rhombohedral ZnInGaO4 (R3m, no. 160), Na_Ga, ordered model, charge -2, no free-carrier scattering, 1e20 defects/cm³, averaged over directions / r²SCAN + T-matrix and Boltzmann transport (remark: this method missed its lab check on dopants that give free carriers; the defect's scattering is probably a little low; the real, disordered material conducts heat much less well) / lattice thermal conductivity at 300 K (with only the defect's force-constant change) 20.5 W/(m K)